Relaxed structures from a DFT study of Cr at the Σ5 (310)[001] symmetric tilt grain boundary in fcc Cu

They can include metastable forms and reference structures, such as a clean host or a free molecule. Learned potentials proposed many of the starting structures, and made any amorphous part.

A periodic cell (CrCu159, net moment 4.1 μB), relaxed in r2SCAN with the first 24 atoms held:
160
Lattice="7.1513 5.6536 0 -7.1513 5.6536 0 0 0 23.2678" pbc="T T T"
Cu 0.894 0.896 0
Cu -4.469 4.713 0
Cu -0.894 4.713 0
Cu 2.682 4.714 0
Cu -2.682 6.549 0
Cu 0.894 6.549 0
Cu 4.47 6.549 0
Cu -0.894 10.367 0
Cu -2.681 3.13 1.147
Cu 0.894 3.131 1.147
Cu -2.682 8.784 1.147
Cu 0.894 8.784 1.147
Cu -0.894 1.404 1.563
Cu -4.469 7.059 1.563
Cu -0.894 7.058 1.563
Cu 2.682 7.058 1.563
Cu -0.894 1.404 21.704
Cu -4.469 7.059 21.704
Cu -0.894 7.058 21.704
Cu 2.682 7.058 21.704
Cu -2.681 3.13 22.12
Cu 0.894 3.131 22.12
Cu -2.682 8.784 22.12
Cu 0.894 8.784 22.12
Cu -6.254 5.357 2.094
Cu -2.68 5.357 2.097
Cu 0.892 5.357 2.097
Cu 4.467 5.357 2.094
Cu -4.467 3.697 2.701
Cu -0.893 3.695 2.704
Cu 2.681 3.697 2.702
Cu -0.893 9.352 2.698
Cu 0.895 1.956 3.285
Cu -2.68 7.609 3.286
Cu 0.893 7.609 3.285
Cu 4.469 7.609 3.285
Cu -4.465 5.934 3.822
Cu -0.893 5.931 3.826
Cu 2.679 5.934 3.823
Cu 6.259 5.935 3.815
Cu -2.678 4.24 4.387
Cu 0.892 4.24 4.387
Cu 4.469 4.244 4.378
Cu 0.896 9.898 4.378
Cu -0.892 2.54 4.969
Cu 2.684 2.542 4.963
Cu -0.892 8.199 4.961
Cu 2.683 8.196 4.962
Cu 0.895 0.844 5.523
Cu -2.678 6.497 5.532
Cu 0.893 6.497 5.532
Cu 4.471 6.497 5.523
Cu -4.464 4.808 6.08
Cu -0.891 4.803 6.091
Cu 2.681 4.808 6.08
Cu -0.891 10.472 6.07
Cu -2.68 8.774 6.637
Cu 0.897 8.774 6.637
Cu -2.682 3.101 6.655
Cu 0.899 3.101 6.656
Cu -0.891 1.407 7.236
Cu -4.467 7.064 7.223
Cu -0.891 7.067 7.225
Cu 2.686 7.064 7.223
Cu -6.244 5.389 7.78
Cu -2.684 5.358 7.79
Cu 0.901 5.359 7.79
Cu 4.463 5.389 7.779
Cu -4.468 3.698 8.335
Cu -0.89 3.664 8.332
Cu 2.687 3.698 8.335
Cu -0.89 9.374 8.312
Cu 0.921 1.955 8.943
Cu -2.674 7.617 8.872
Cu 0.893 7.617 8.872
Cu 4.45 7.609 8.943
Cu -0.89 5.892 9.47
Cu -4.435 5.959 9.53
Cu 2.655 5.959 9.529
Cu 6.261 5.967 9.514
Cu 4.475 4.306 10.028
Cu 0.897 9.959 10.029
Cu -2.691 4.232 10.081
Cu 0.912 4.231 10.081
Cu -0.89 2.529 10.487
Cu 2.759 2.527 10.489
Cu 2.613 8.18 10.489
Cr -0.89 8.145 10.565
Cu 0.924 0.978 11.611
Cu -4.496 4.746 11.635
Cu 2.72 4.747 11.634
Cu -0.889 4.791 11.62
Cu 4.448 6.633 11.615
Cu -0.889 10.49 11.646
Cu -2.734 6.55 11.771
Cu 0.954 6.55 11.773
Cu -0.888 2.526 12.779
Cu 2.682 2.528 12.791
Cu 2.691 8.182 12.791
Cu -0.888 8.185 12.903
Cu -2.68 4.246 13.194
Cu 0.904 4.247 13.193
Cu 4.493 4.245 13.212
Cu 0.882 9.899 13.212
Cu -4.484 5.942 13.744
Cu -0.889 5.938 13.748
Cu 2.704 5.942 13.744
Cu 6.262 5.961 13.768
Cu 4.476 7.615 14.35
Cu 0.898 1.962 14.35
Cu -2.7 7.603 14.37
Cu 0.923 7.604 14.371
Cu -4.465 3.698 14.936
Cu -0.889 3.695 14.928
Cu 2.686 3.698 14.936
Cu -0.889 9.37 14.983
Cu -6.25 5.376 15.481
Cu -2.68 5.368 15.47
Cu 0.901 5.368 15.471
Cu 4.472 5.376 15.481
Cu -0.89 1.415 16.043
Cu -4.472 7.063 16.042
Cu -0.89 7.065 16.031
Cu 2.693 7.063 16.042
Cu -2.677 3.11 16.616
Cu 0.896 3.11 16.616
Cu -2.683 8.764 16.623
Cu 0.903 8.764 16.624
Cu -4.464 4.809 17.186
Cu -0.891 4.81 17.178
Cu 2.682 4.809 17.185
Cu -0.892 10.471 17.201
Cu 0.897 0.844 17.741
Cu -2.678 6.496 17.733
Cu 0.896 6.496 17.733
Cu 4.472 6.498 17.741
Cu -0.892 2.545 18.305
Cu 2.682 2.543 18.305
Cu -0.892 8.197 18.301
Cu 2.685 8.197 18.305
Cu -2.678 4.242 18.882
Cu 0.894 4.242 18.882
Cu 4.47 4.242 18.886
Cu 0.897 9.896 18.886
Cu -4.467 5.933 19.445
Cu -0.892 5.934 19.442
Cu 2.681 5.933 19.445
Cu 6.259 5.935 19.451
Cu 0.896 1.957 19.982
Cu -2.68 7.609 19.98
Cu 0.895 7.609 19.98
Cu 4.471 7.61 19.982
Cu -4.468 3.697 20.567
Cu -0.894 3.698 20.567
Cu 2.681 3.697 20.567
Cu -0.894 9.35 20.567
Cu -6.255 5.358 21.171
Cu -2.68 5.358 21.17
Cu 0.894 5.358 21.17
Cu 4.47 5.357 21.171

A periodic cell (CrCu159, net moment 4.1 μB), relaxed in r2SCAN with the first 24 atoms held:
160
Lattice="7.1513 5.6536 0 -7.1513 5.6536 0 0 0 23.2678" pbc="T T T"
Cu 0.894 0.896 0
Cu -4.469 4.713 0
Cu -0.894 4.713 0
Cu 2.682 4.714 0
Cu -2.682 6.549 0
Cu 0.894 6.549 0
Cu 4.47 6.549 0
Cu -0.894 10.367 0
Cu -2.681 3.13 1.147
Cu 0.894 3.131 1.147
Cu -2.682 8.784 1.147
Cu 0.894 8.784 1.147
Cu -0.894 1.404 1.563
Cu -4.469 7.059 1.563
Cu -0.894 7.058 1.563
Cu 2.682 7.058 1.563
Cu -0.894 1.404 21.704
Cu -4.469 7.059 21.704
Cu -0.894 7.058 21.704
Cu 2.682 7.058 21.704
Cu -2.681 3.13 22.12
Cu 0.894 3.131 22.12
Cu -2.682 8.784 22.12
Cu 0.894 8.784 22.12
Cu -6.257 5.357 2.095
Cu -2.682 5.358 2.095
Cu 0.894 5.358 2.096
Cu 4.469 5.356 2.095
Cu -4.469 3.697 2.7
Cu -0.894 3.7 2.696
Cu 2.682 3.697 2.701
Cu -0.894 9.351 2.702
Cu 0.897 1.956 3.281
Cu -2.68 7.61 3.287
Cu 0.892 7.61 3.287
Cu 4.467 7.609 3.281
Cu -4.465 5.934 3.82
Cu -0.893 5.932 3.825
Cu 2.679 5.934 3.821
Cu 6.258 5.934 3.82
Cu -2.679 4.24 4.381
Cu 0.893 4.24 4.382
Cu 4.47 4.244 4.383
Cu 0.895 9.897 4.382
Cu -0.892 2.546 4.949
Cu 2.687 2.544 4.963
Cu -0.892 8.198 4.966
Cu 2.681 8.198 4.962
Cu 0.901 0.848 5.518
Cu -2.676 6.495 5.531
Cu 0.89 6.495 5.532
Cu 4.465 6.501 5.518
Cu -4.458 4.81 6.077
Cu -0.891 4.802 6.091
Cu 2.675 4.809 6.078
Cu -0.891 10.469 6.079
Cu -2.677 3.108 6.646
Cu 0.894 3.108 6.646
Cu -2.679 8.766 6.646
Cu 0.895 8.766 6.646
Cu -0.891 1.431 7.198
Cu -4.457 7.065 7.227
Cu -0.891 7.058 7.231
Cu 2.675 7.066 7.226
Cu -6.238 5.386 7.76
Cu -2.671 5.366 7.802
Cu 0.89 5.365 7.803
Cu 4.455 5.386 7.761
Cu -4.455 3.696 8.317
Cu 2.674 3.695 8.318
Cu -0.891 9.35 8.321
Cu -0.89 3.685 8.352
Cu 0.916 1.962 8.919
Cu -2.666 7.606 8.906
Cu 0.885 7.606 8.905
Cu 4.454 7.616 8.918
Cu 6.26 5.967 9.41
Cu -0.89 5.935 9.54
Cu -4.448 5.958 9.527
Cu 2.667 5.957 9.526
Cu 4.462 4.263 9.987
Cu 0.909 9.918 9.985
Cu -2.69 4.237 10.085
Cu 0.91 4.235 10.085
Cu -0.891 2.477 10.485
Cu 2.731 2.542 10.479
Cu -0.89 8.178 10.48
Cu 2.64 8.196 10.478
Cu 1.002 1.046 11.626
Cu -0.889 4.722 11.632
Cu -4.517 4.763 11.633
Cu 2.739 4.763 11.633
Cu -2.672 6.572 11.633
Cu 0.891 6.571 11.634
Cu 4.37 6.697 11.618
Cr -0.888 10.542 11.636
Cu -0.889 2.471 12.781
Cu 2.729 2.539 12.789
Cu -0.888 8.176 12.787
Cu 2.646 8.192 12.788
Cu -2.688 4.234 13.18
Cu 0.911 4.233 13.179
Cu 4.462 4.259 13.28
Cu 0.913 9.912 13.28
Cu -0.889 5.932 13.726
Cu -4.448 5.954 13.741
Cu 2.668 5.954 13.741
Cu 6.262 5.963 13.862
Cu 0.917 1.96 14.348
Cu 4.457 7.614 14.349
Cu -2.665 7.603 14.359
Cu 0.889 7.604 14.359
Cu -4.453 3.693 14.949
Cu -0.89 3.683 14.913
Cu 2.674 3.693 14.949
Cu -0.89 9.347 14.946
Cu -6.235 5.383 15.506
Cu -2.67 5.364 15.463
Cu 0.891 5.364 15.463
Cu 4.456 5.383 15.506
Cu -4.455 7.063 16.04
Cu -0.89 7.056 16.035
Cu 2.676 7.063 16.041
Cu -0.89 1.429 16.07
Cu -2.675 3.107 16.62
Cu 0.895 3.107 16.62
Cu -2.678 8.764 16.62
Cu 0.897 8.764 16.62
Cu -4.458 4.808 17.19
Cu -0.892 4.801 17.176
Cu 2.675 4.808 17.19
Cu -0.892 10.467 17.188
Cu 0.903 0.846 17.747
Cu -2.674 6.493 17.734
Cu 0.892 6.493 17.735
Cu 4.467 6.5 17.748
Cu -0.892 2.546 18.32
Cu 2.687 2.542 18.305
Cu -0.892 8.197 18.3
Cu 2.681 8.196 18.305
Cu -2.678 4.24 18.886
Cu 0.893 4.24 18.885
Cu 4.471 4.242 18.884
Cu 0.896 9.896 18.884
Cu -4.464 5.933 19.447
Cu -0.892 5.931 19.442
Cu 2.679 5.933 19.446
Cu 6.259 5.933 19.447
Cu 0.897 1.955 19.986
Cu -2.678 7.609 19.98
Cu 0.893 7.61 19.98
Cu 4.468 7.609 19.986
Cu -4.47 3.697 20.567
Cu -0.893 3.7 20.573
Cu 2.682 3.697 20.567
Cu -0.894 9.35 20.565
Cu -6.256 5.357 21.172
Cu -2.68 5.358 21.171
Cu 0.895 5.358 21.171
Cu 4.47 5.357 21.171

A slab (CrCu159, net moment 3.9 μB), relaxed in r2SCAN with the first 24 atoms held:
160
Lattice="7.1513 5.6536 0 -7.1513 5.6536 0 0 0 35.08" pbc="T T F"
Cu -0.896 1.426 16.55
Cu -4.472 7.081 16.55
Cu -0.896 7.08 16.55
Cu 2.679 7.08 16.55
Cu -2.684 3.153 16.962
Cu 0.891 3.153 16.962
Cu -2.684 8.807 16.962
Cu 0.891 8.807 16.962
Cu 0.891 0.918 18.105
Cu -4.472 4.739 18.09
Cu -0.896 4.739 18.09
Cu 2.679 4.74 18.09
Cu -2.684 6.572 18.105
Cu 0.891 6.572 18.105
Cu 4.467 6.572 18.105
Cu -0.896 10.393 18.09
Cu -2.684 3.146 19.253
Cu 0.891 3.147 19.253
Cu -2.684 8.8 19.253
Cu 0.891 8.8 19.253
Cu -0.896 1.416 19.671
Cu -4.472 7.071 19.671
Cu -0.896 7.07 19.671
Cu 2.679 7.07 19.671
Cu -4.465 4.874 6.494
Cu -0.889 4.873 6.495
Cu 2.686 4.874 6.494
Cu -0.889 10.528 6.495
Cu 0.899 0.874 6.998
Cu -2.677 6.527 6.998
Cu 0.899 6.527 6.998
Cu 4.474 6.527 6.998
Cu -0.889 2.56 7.475
Cu 2.686 2.561 7.475
Cu -0.889 8.214 7.475
Cu 2.686 8.214 7.475
Cu -2.677 4.227 8.01
Cu 0.899 4.227 8.01
Cu 4.474 4.227 8.01
Cu 0.899 9.88 8.01
Cu -4.466 5.981 8.634
Cu -0.89 5.981 8.633
Cu 2.686 5.981 8.634
Cu 6.261 5.981 8.634
Cu 0.897 2.028 9.192
Cu -2.678 7.681 9.191
Cu 0.897 7.681 9.191
Cu 4.473 7.681 9.192
Cu -4.467 3.71 9.749
Cu -0.891 3.71 9.749
Cu 2.684 3.71 9.749
Cu -0.891 9.363 9.748
Cu -6.255 5.392 10.31
Cu -2.679 5.392 10.31
Cu 0.896 5.392 10.31
Cu 4.472 5.392 10.31
Cu -0.891 1.436 10.882
Cu -4.467 7.09 10.882
Cu -0.891 7.089 10.883
Cu 2.684 7.09 10.882
Cu -2.68 3.132 11.453
Cu 0.896 3.132 11.453
Cu -2.68 8.786 11.452
Cu 0.896 8.786 11.452
Cu -4.468 4.827 12.016
Cu -0.892 4.827 12.017
Cu 2.684 4.827 12.016
Cu -0.892 10.481 12.015
Cu 0.895 0.863 12.577
Cu -2.68 6.516 12.577
Cu 0.895 6.516 12.577
Cu 4.471 6.516 12.577
Cu -0.893 2.562 13.143
Cu 2.683 2.562 13.144
Cu -0.893 8.216 13.144
Cu 2.682 8.216 13.144
Cu -2.683 4.261 13.718
Cu 0.894 4.261 13.718
Cu 4.469 4.261 13.718
Cu 0.893 9.915 13.717
Cu -4.471 5.954 14.284
Cu -0.895 5.954 14.284
Cu 2.681 5.954 14.284
Cu 6.256 5.954 14.283
Cu 0.892 1.977 14.823
Cu -2.683 7.631 14.824
Cu 0.892 7.631 14.824
Cu 4.468 7.631 14.824
Cu -4.472 3.717 15.403
Cu -0.896 3.717 15.402
Cu 2.68 3.718 15.403
Cu -0.896 9.371 15.403
Cu -6.259 5.379 16.005
Cu -2.683 5.379 16.005
Cu 0.892 5.379 16.005
Cu 4.468 5.379 16.005
Cu -6.259 5.372 20.199
Cu -2.683 5.373 20.2
Cu 0.89 5.373 20.201
Cu 4.466 5.372 20.199
Cu -4.471 3.712 20.8
Cu -0.896 3.712 20.805
Cu 2.678 3.712 20.8
Cu -0.896 9.364 20.805
Cu 0.889 1.968 21.391
Cu -2.681 7.623 21.395
Cu 0.89 7.624 21.395
Cu 4.471 7.622 21.391
Cu -4.47 5.944 21.931
Cu -0.894 5.945 21.936
Cu 2.681 5.944 21.931
Cu 6.257 5.947 21.924
Cu -2.682 4.253 22.49
Cu 0.894 4.253 22.489
Cu 4.467 4.256 22.485
Cu 0.896 9.911 22.485
Cu -0.894 2.553 23.072
Cu 2.675 2.557 23.059
Cu -0.894 8.215 23.079
Cu 2.689 8.211 23.059
Cu 0.897 0.863 23.64
Cu -2.686 6.507 23.636
Cu 0.897 6.508 23.637
Cu 4.466 6.517 23.64
Cu -4.471 4.822 24.2
Cu -0.894 4.809 24.195
Cu 2.681 4.823 24.198
Cu -0.894 10.492 24.18
Cu -2.7 8.777 24.75
Cu -2.687 3.128 24.772
Cu 0.898 3.128 24.772
Cu 0.91 8.776 24.75
Cu -0.894 1.439 25.348
Cu -4.465 7.105 25.338
Cu -0.894 7.064 25.327
Cu 2.678 7.105 25.338
Cu -6.241 5.435 25.906
Cu -2.695 5.41 25.897
Cu 0.907 5.41 25.897
Cu 4.454 5.435 25.906
Cu -0.893 3.725 26.448
Cu -4.488 3.716 26.461
Cu 2.703 3.716 26.461
Cr -0.893 9.357 26.491
Cu 0.89 1.98 27.078
Cu -2.701 7.59 27.109
Cu 0.919 7.59 27.109
Cu 4.477 7.635 27.077
Cu -4.488 5.951 27.624
Cu -0.892 5.954 27.608
Cu 2.703 5.95 27.626
Cu 6.258 5.987 27.66
Cu -2.69 4.281 28.087
Cu 0.907 4.28 28.087
Cu 4.451 4.267 28.156
Cu 0.916 9.922 28.155
Cu 2.659 2.606 28.607
Cu -0.893 2.659 28.605
Cu 2.708 8.26 28.607
Cu -0.892 8.239 28.662

A slab (CrCu159, net moment 4.2 μB), relaxed in r2SCAN with the first 24 atoms held:
160
Lattice="7.1513 5.6536 0 -7.1513 5.6536 0 0 0 35.08" pbc="T T F"
Cu -0.896 1.426 16.55
Cu -4.472 7.081 16.55
Cu -0.896 7.08 16.55
Cu 2.679 7.08 16.55
Cu -2.684 3.153 16.962
Cu 0.891 3.153 16.962
Cu -2.684 8.807 16.962
Cu 0.891 8.807 16.962
Cu 0.891 0.918 18.105
Cu -4.472 4.739 18.09
Cu -0.896 4.739 18.09
Cu 2.679 4.74 18.09
Cu -2.684 6.572 18.105
Cu 0.891 6.572 18.105
Cu 4.467 6.572 18.105
Cu -0.896 10.393 18.09
Cu -2.684 3.146 19.253
Cu 0.891 3.147 19.253
Cu -2.684 8.8 19.253
Cu 0.891 8.8 19.253
Cu -0.896 1.416 19.671
Cu -4.472 7.071 19.671
Cu -0.896 7.07 19.671
Cu 2.679 7.07 19.671
Cu -4.465 4.873 6.496
Cu -0.889 4.873 6.495
Cu 2.686 4.873 6.495
Cu -0.889 10.527 6.495
Cu 0.899 0.873 6.999
Cu -2.677 6.527 6.999
Cu 0.899 6.527 6.999
Cu 4.474 6.527 6.999
Cu -0.889 2.56 7.475
Cu 2.686 2.56 7.475
Cu -0.889 8.214 7.475
Cu 2.686 8.214 7.476
Cu -2.677 4.226 8.011
Cu 0.898 4.226 8.011
Cu 4.474 4.226 8.011
Cu 0.898 9.88 8.011
Cu -4.466 5.981 8.634
Cu -0.89 5.981 8.634
Cu 2.686 5.981 8.634
Cu 6.261 5.981 8.634
Cu 0.897 2.027 9.192
Cu -2.679 7.681 9.192
Cu 0.897 7.681 9.192
Cu 4.473 7.681 9.191
Cu -4.467 3.709 9.749
Cu -0.891 3.709 9.749
Cu 2.684 3.709 9.749
Cu -0.891 9.363 9.749
Cu -6.255 5.392 10.311
Cu -2.679 5.392 10.311
Cu 0.896 5.392 10.311
Cu 4.472 5.392 10.311
Cu -0.892 1.436 10.883
Cu -4.467 7.089 10.883
Cu -0.892 7.089 10.883
Cu 2.684 7.089 10.883
Cu -2.68 3.132 11.452
Cu 0.896 3.132 11.453
Cu -2.68 8.786 11.453
Cu 0.895 8.786 11.453
Cu -4.468 4.827 12.017
Cu -0.892 4.827 12.017
Cu 2.684 4.827 12.017
Cu -0.892 10.48 12.017
Cu 0.895 0.862 12.578
Cu -2.681 6.516 12.578
Cu 0.895 6.515 12.578
Cu 4.471 6.516 12.578
Cu -0.893 2.562 13.144
Cu 2.683 2.562 13.144
Cu -0.893 8.215 13.144
Cu 2.682 8.215 13.144
Cu -2.683 4.261 13.718
Cu 0.893 4.261 13.718
Cu 4.469 4.261 13.718
Cu 0.893 9.914 13.718
Cu -4.471 5.954 14.284
Cu -0.896 5.954 14.284
Cu 2.68 5.954 14.284
Cu 6.256 5.954 14.284
Cu 0.892 1.977 14.824
Cu -2.683 7.631 14.824
Cu 0.892 7.63 14.824
Cu 4.468 7.63 14.824
Cu -4.472 3.717 15.403
Cu -0.896 3.717 15.403
Cu 2.679 3.717 15.403
Cu -0.896 9.371 15.403
Cu -6.259 5.379 16.005
Cu -2.684 5.379 16.005
Cu 0.892 5.379 16.005
Cu 4.468 5.379 16.006
Cu -6.261 5.373 20.201
Cu -2.685 5.372 20.2
Cu 0.892 5.373 20.201
Cu 4.467 5.372 20.196
Cu -4.472 3.713 20.802
Cu -0.897 3.713 20.802
Cu 2.679 3.711 20.801
Cu -0.896 9.365 20.802
Cu 0.892 1.969 21.392
Cu -2.683 7.621 21.393
Cu 0.893 7.623 21.392
Cu 4.468 7.624 21.395
Cu -4.47 5.945 21.933
Cu -0.894 5.944 21.933
Cu 2.686 5.942 21.93
Cu 6.252 5.943 21.93
Cu -2.682 4.257 22.491
Cu 0.896 4.254 22.488
Cu 4.47 4.252 22.485
Cu 0.891 9.908 22.488
Cu -0.894 2.559 23.067
Cu 2.682 2.559 23.066
Cu -0.894 8.212 23.067
Cu 2.682 8.212 23.067
Cu 0.885 0.857 23.629
Cu -2.682 6.516 23.644
Cu 0.903 6.51 23.63
Cu 4.469 6.505 23.641
Cu -4.475 4.818 24.192
Cu -0.889 4.819 24.192
Cu 2.686 4.82 24.199
Cu -0.899 10.473 24.199
Cu -2.682 3.116 24.759
Cu 0.896 3.127 24.764
Cu -2.682 8.786 24.769
Cu 0.891 8.78 24.765
Cu -0.895 1.441 25.336
Cu -4.484 7.089 25.325
Cu -0.88 7.089 25.326
Cu 2.684 7.095 25.336
Cu -6.266 5.414 25.885
Cu -2.682 5.385 25.876
Cu 0.903 5.415 25.885
Cu 4.47 5.41 25.915
Cu -4.474 3.713 26.442
Cu -0.887 3.713 26.442
Cu 2.676 3.727 26.467
Cu -0.885 9.38 26.467
Cu 0.898 1.969 27.071
Cu 0.894 7.623 27.071
Cu 4.472 7.627 27.075
Cr -2.68 7.587 27.165
Cu -4.536 5.923 27.631
Cu -0.823 5.923 27.633
Cu 2.678 5.965 27.617
Cu 6.264 5.965 27.616
Cu -2.68 4.307 28.079
Cu 0.905 4.264 28.09
Cu 4.472 4.292 28.145
Cu 0.888 9.918 28.09
Cu -0.896 2.63 28.588
Cu 2.688 8.284 28.588
Cu 2.612 2.623 28.665
Cu -0.82 8.278 28.666

A slab (CrCu159, net moment 4 μB), relaxed in r2SCAN with the first 24 atoms held:
160
Lattice="7.1513 5.6536 0 -7.1513 5.6536 0 0 0 35.08" pbc="T T F"
Cu -0.896 1.426 16.55
Cu -4.472 7.081 16.55
Cu -0.896 7.08 16.55
Cu 2.679 7.08 16.55
Cu -2.684 3.153 16.962
Cu 0.891 3.153 16.962
Cu -2.684 8.807 16.962
Cu 0.891 8.807 16.962
Cu 0.891 0.918 18.105
Cu -4.472 4.739 18.09
Cu -0.896 4.739 18.09
Cu 2.679 4.74 18.09
Cu -2.684 6.572 18.105
Cu 0.891 6.572 18.105
Cu 4.467 6.572 18.105
Cu -0.896 10.393 18.09
Cu -2.684 3.146 19.253
Cu 0.891 3.147 19.253
Cu -2.684 8.8 19.253
Cu 0.891 8.8 19.253
Cu -0.896 1.416 19.671
Cu -4.472 7.071 19.671
Cu -0.896 7.07 19.671
Cu 2.679 7.07 19.671
Cu -4.465 4.873 6.496
Cu -0.89 4.874 6.496
Cu 2.686 4.873 6.496
Cu -0.889 10.527 6.496
Cu 0.899 0.873 6.999
Cu -2.677 6.527 6.999
Cu 0.899 6.527 6.999
Cu 4.474 6.527 6.999
Cu -0.89 2.56 7.476
Cu 2.686 2.56 7.476
Cu -0.889 8.214 7.476
Cu 2.686 8.214 7.475
Cu -2.677 4.226 8.011
Cu 0.898 4.226 8.011
Cu 4.474 4.226 8.011
Cu 0.899 9.88 8.011
Cu -4.466 5.981 8.634
Cu -0.89 5.981 8.634
Cu 2.685 5.981 8.634
Cu 6.261 5.981 8.634
Cu 0.897 2.027 9.192
Cu -2.679 7.681 9.192
Cu 0.897 7.681 9.192
Cu 4.473 7.681 9.192
Cu -4.467 3.709 9.749
Cu -0.892 3.709 9.749
Cu 2.684 3.709 9.749
Cu -0.891 9.363 9.749
Cu -6.255 5.392 10.311
Cu -2.68 5.392 10.311
Cu 0.896 5.392 10.311
Cu 4.472 5.392 10.311
Cu -0.892 1.436 10.883
Cu -4.467 7.089 10.883
Cu -0.892 7.089 10.883
Cu 2.684 7.089 10.883
Cu -2.68 3.132 11.453
Cu 0.896 3.132 11.453
Cu -2.68 8.786 11.453
Cu 0.896 8.786 11.453
Cu -4.468 4.827 12.017
Cu -0.892 4.827 12.016
Cu 2.683 4.827 12.017
Cu -0.892 10.48 12.017
Cu 0.895 0.862 12.578
Cu -2.681 6.516 12.578
Cu 0.895 6.515 12.578
Cu 4.471 6.516 12.578
Cu -0.893 2.562 13.145
Cu 2.683 2.562 13.144
Cu -0.893 8.215 13.144
Cu 2.683 8.215 13.145
Cu -2.682 4.261 13.718
Cu 0.893 4.261 13.718
Cu 4.469 4.261 13.718
Cu 0.894 9.914 13.718
Cu -4.471 5.954 14.284
Cu -0.896 5.954 14.284
Cu 2.68 5.954 14.284
Cu 6.256 5.954 14.284
Cu 0.892 1.977 14.824
Cu -2.683 7.63 14.825
Cu 0.892 7.631 14.824
Cu 4.468 7.63 14.825
Cu -4.472 3.717 15.403
Cu -0.896 3.718 15.404
Cu 2.679 3.718 15.403
Cu -0.896 9.371 15.403
Cu -6.259 5.379 16.005
Cu -2.684 5.379 16.005
Cu 0.892 5.379 16.005
Cu 4.468 5.379 16.005
Cu -6.261 5.372 20.2
Cu -2.685 5.374 20.203
Cu 0.892 5.372 20.2
Cu 4.467 5.371 20.203
Cu -4.47 3.713 20.799
Cu -0.899 3.712 20.799
Cu 2.682 3.711 20.806
Cu -0.899 9.364 20.807
Cu 0.894 1.968 21.392
Cu -2.683 7.622 21.397
Cu 0.891 7.621 21.392
Cu 4.468 7.627 21.383
Cu -4.47 5.941 21.935
Cu -0.894 5.941 21.934
Cu 2.68 5.945 21.929
Cu 6.258 5.945 21.929
Cu -2.682 4.249 22.494
Cu 0.89 4.251 22.483
Cu 4.469 4.254 22.503
Cu 0.899 9.905 22.482
Cu -0.89 2.566 23.065
Cu 2.681 2.552 23.07
Cu -0.893 8.206 23.071
Cu 2.677 8.219 23.065
Cu 0.894 0.858 23.639
Cu -2.682 6.497 23.64
Cu 0.893 6.512 23.639
Cu 4.469 6.531 23.615
Cu -4.476 4.82 24.207
Cu -0.888 4.82 24.207
Cu 2.668 4.817 24.186
Cu -0.882 10.471 24.186
Cu -2.682 3.125 24.777
Cu 0.903 3.135 24.768
Cu -2.682 8.746 24.77
Cu 0.885 8.788 24.768
Cu -0.873 1.472 25.335
Cu -4.48 7.084 25.345
Cu -0.883 7.084 25.345
Cu 2.662 7.126 25.335
Cu -6.282 5.412 25.91
Cu -2.682 5.416 25.902
Cu 0.92 5.412 25.91
Cr 4.471 5.415 25.93
Cu -4.474 3.728 26.459
Cu -0.886 3.728 26.46
Cu 2.666 3.683 26.477
Cu -0.875 9.336 26.477
Cu 0.878 1.957 27.089
Cu -2.679 7.605 27.095
Cu 0.915 7.61 27.089
Cu 4.472 7.662 27.108
Cu -4.486 5.948 27.619
Cu -0.873 5.948 27.619
Cu 2.678 5.957 27.676
Cu 6.265 5.957 27.676
Cu -2.679 4.3 28.106
Cu 0.902 4.257 28.108
Cu 0.892 9.911 28.108
Cu 4.472 4.22 28.16
Cu -0.891 2.638 28.613
Cu 2.665 2.575 28.614
Cu -0.872 8.229 28.614
Cu 2.684 8.291 28.612
